First-principles data

At the RPBE on r2SCAN geometries level, a Ni atom occupying a Ti lattice site (NiTi) in pentatitanium trisilicide in P6<sub>3</sub>/mcm (the lowest of the inequivalent sites, rich limits set by the pure elements or spontaneous vacancies, ignoring other compounds) (remark: not checked against measurements; a lower electronic state may exist) shows a solution energy of Ni under Ti-rich conditions, relative to bulk Ni of 0.87 eV and a solution energy of Ni under Si-rich conditions, relative to bulk Ni of -0.33 eV.